PBEsol+D3(BJ) predicts that Ca2Al2Se5 (No. 164) has an enthalpy of formation of -1.29 eV per atom.